{"formula": "Ni₂LaP₂", "sg": "I4/mmm", "xc": "DFT (r2SCAN)", "bulk modulus B [GPa]": 102}
{"formula": "Li4Br3Cl", "sg": "R-3m", "xc": "hybrid DFT (HSE06)", "theoretical smallest direct gap [eV]": 6.35}
{"formula": "Ti₂ScN₃", "sg": "P-3m1", "xc": "DFT (r2SCAN)", "mean atomic volume [A^3/atom]": 10}
{"formula": "LiCsO", "sg": "I4/mmm", "xc": "the learned potential PET-MAD, at its own relaxed structure and not DFT's", "volume after relaxation with a machine-learning potential only [A^3/atom]": 23.68, "formation energy (MLIP relaxation, no DFT) [eV atom⁻¹]": -1.447, "energy above hull (E_hull) from relaxation with only a machine learning interatomic potential [meV atom⁻¹]": 107}